| Crystal | Space group | Case | Theory | N(E) within ~0.2 eV of E$_{F}$ [states/eV per atom] |
|---|---|---|---|---|
| Ti3Ir2Pt | P4/mmm | (110) surface, 8.1 Å film | HSE | 0.683 |
| Cr2MoVN4 | P-6m2 | (11-20) surface, 5.5 Å film | HSE | 0.332 |
| YNi$_{2}$Al$_{2}$ | I4/mmm | - | LDA | 0.668 |
| Ti2WMoC4 | R3m | (11-20) surface, 7.6 Å film | HSEsol | 0.277 |